First-principles data

Y₂HfN₃ in I4/mmm by GGA-PBEsol -> incompressibility 200 GPa